formula & case & theory & remark & result \\
\hline
aminated m-HfO2(001) surface with bridging NH2 and bridging OH coverages of 3.8 and 3.8 nm⁻², respectively & O atom (in CO2; bonded to C, and to 2 Hf of the surface) of reacted CO2 (turned into CH2NO2 (with NH2 from the slab, on Hf)), surface concentration Γ = 0.95 nm⁻² & HSE06 ΔSCF on r²SCAN+rVV10 geometries & its lab check passed, but had no case like this; the surface is metastable, as it has a lower form; other products may be lower & O 1s core-level binding energy (CLBE, from the surface's pre-adsorption vacuum level, aligned to one measured peak) 536.85 eV; XPS chemical shift of O 1s from the substrate component 2.16 eV \\
hydroxylated α-cristobalite SiO2(101) (single silanols, 4.9 OH/nm²) & surface O atom (bonded to Si, and to Sb of the adsorbate; 0.4 Å below the adsorbate-free surface's top heavy atom) beside the adsorbed product of the step O-Sb(OEt)2* + Se(SiMe3)2 → O-Sb(OEt)(Se(SiMe3))* + SiMe3(OEt) (earlier: Sb(OEt)3 binds at O-H and loses OEt as EtOH), surface concentration Γ = 0.61 nm⁻² & r²SCAN ΔSCF on r²SCAN+rVV10 geometries & its lab check passed, but had no case like this; the product may have lower forms; less sure, as electrons probably drifted into a level that the hole pulls down & O 1s core-level binding energy (CLBE, from the surface's pre-adsorption vacuum level, aligned to one measured peak) 536.80 eV; XPS chemical shift of O 1s from the substrate component -1.17 eV; final-state relaxation term in BE(O 1s) − BE(substrate O 1s) -0.83 eV \\
Al2O3(0001) (α phase, clean surface) & surface O atom (bonded to 3 Al, and to In of the adsorbate; 0.1 Å below the adsorbate-free surface's top heavy atom; one of 3 alike) beside intact adsorbed InCl3, surface concentration Γ = 0.73 nm⁻² & PBEsol ΔSCF on r²SCAN+rVV10 geometries & its lab check passed, but had no case like this & O 1s core-level binding energy (CLBE, from the surface's pre-adsorption vacuum level, aligned to one measured peak) 536.25 eV; XPS chemical shift of O 1s from the substrate component 0.79 eV \\
OH-terminated amorphous Ta2O5 (4.7 OH nm⁻²) & surface O atom (bonded to Ta, and to Ti of the adsorbate; 1.0 Å below the adsorbate-free surface's top heavy atom) beside the adsorbed product of the step O-H* + O-Ti(NMe2)3* → (O)2Ti(NMe2)2* + HNMe2 (earlier: Ti(NMe2)4 binds at O-H and loses NMe2 as HNMe2), surface concentration Γ = 0.79 nm⁻² & r²SCAN ΔSCF on r²SCAN+rVV10 geometries & its lab check passed, but had no case like this; one small patch, and a learned potential made the glass; the surface is metastable, as it has a lower form; the product may have lower forms & O 1s core-level binding energy (CLBE, from the surface's pre-adsorption vacuum level, aligned to one measured peak) 534.45 eV; XPS chemical shift of O 1s from the substrate component -0.78 eV; O 1s core-level shift excluding final-state screening, relative to the same line of the substrate -0.68 eV; final-state relaxation term in BE(O 1s) − BE(substrate O 1s) -0.10 eV \\
hydroxyl-covered wurtzite-type ZnO(0001) bearing 5.6 bridge-bonded OH groups per square nanometer & surface O atom (bonded to 2 H and Zn; donating 2 H bonds to O; 0.6 Å above the adsorbate-free surface's top heavy atom) beside reacted SiH2Cl2 (split into ClH2Si (on O) and Cl (on Zn)), surface concentration Γ = 0.92 nm⁻² & HSE06 ΔSCF on r²SCAN+rVV10 geometries & its lab check passed, but had no case like this; the slab has an unscreened polarization field; the slab's own field lowers the top's lines by roughly 0.2 eV against the substrate's; other products may be lower & O 1s core-level binding energy (CLBE, from the surface's pre-adsorption vacuum level, aligned to one measured peak) 535.85 eV; XPS chemical shift of O 1s from the substrate component 2.73 eV \\
(0001)-oriented hexagonal La2O3 with a hydroxylated surface carrying 10.0 OH sites per nm² & surface O atom (bonded to 2 La, and to Zr of the adsorbate; 0.2 Å below the adsorbate-free surface's top heavy atom; one of 2 alike) beside the adsorbed product of the step O-H* + O-Zr(NEtMe)3* → (O)2Zr(NEtMe)2* + HNEtMe (earlier: Zr(NEtMe)4 binds at O-H and loses NEtMe as HNEtMe), surface concentration Γ = 0.83 nm⁻² & HSE06 ΔSCF on r²SCAN+rVV10 geometries & its lab check passed, but had no case like this; one of several forms of this termination; the surface is metastable, as it has a lower form; the product may have lower forms; a little less sure, as it converged slowly & O 1s core-level binding energy (CLBE, from the surface's pre-adsorption vacuum level, aligned to one measured peak) 532.38 eV \\